First-principles data

RPBE//rev-vdW-DF2 run on HCO adsorbate on molybdenum (321) with ethylbenzene preadsorbed at an areal density of 1.2 nm⁻², 1.67 nm² cell, PhEt: ethylbenzene (remark: the same calculation in rev-vdW-DF2 missed its lab check on clean surfaces) finished: formation energy (against CH4(g), H2O(g) and H2(g)) = 0.89 eV